Crystal; Space group; Method; Remark; Magnetization M [Bohr magnetons per atom]
orthorhombic BiNbO4; Pnc2, no. 30; DFT-r2SCAN; -; 0.00
BaTiN2; I-42d; DFT-r2SCAN; -; 0.00
Na3Fe3TiO8; P2/m; r2SCAN+U; -; 0.00
monoclinic Tl2Cu2O3; C2/m, no. 12; r2SCAN+rVV10; -; 0.00
PtGeSe; Pca21; r2SCAN+rVV10; -; 0.00
Fe3CoIr2Si2; P-4m2; DFT-r2SCAN; -; 1.37
monoclinic Sc2ZrAs2Se2; P2/c, no. 13; r2SCAN+rVV10; -; 0.00
spinel ZnAl2Se4; -; HSE06+D3; -; 0.00
rhombohedral ScCr(BO3)2; R-3, no. 148; DFT-r2SCAN; -; 0.30
Rb6As2Te7; P-1; r2SCAN+rVV10; -; 0.00
hexagonal TmPdSn; P-62m, no. 189; DFT-PBE; 4f moments left out; 0.00
trigonal SrMgZnBi2; P3m1, no. 156; HSE06+D3; -; 0.00